Calculated properties

compound	symmetry	case	theory	result
quaternary Heusler CrFeCoGe	F-43m	+1.6% biaxial strain in the (001) plane	HSE12s	DOS within ~0.2 eV of E_F 0.432 states/eV per atom; DOS spin polarization near E_F -28.99 %; highest spin moment of any atom 2.889 μB
AgBC₄N₄ (silver tetracyanoborate)	P-43m	+0.8% biaxial strain in the (001) plane	GAM	strong-absorption onset (α = 10 μm⁻¹) 4.722 eV; optical reflectivity at a wavelength of 589 nm 6.250 %; refractive index n (λ = 589 nm) 1.667; 589 nm extinction coefficient 0.000; refractive index n (λ = 193 nm) 2.008; 193 nm extinction coefficient 0.014
ZrYNO₂	I2₁2₁2₁	-	HSE06	mean atomic volume 13.2 Å³ per atom
Sc₂SSeTe	Pm	-	r2SCAN+D3(BJ)	Sc-site bond length averaged over the 6 nearest neighbours 2.736 Å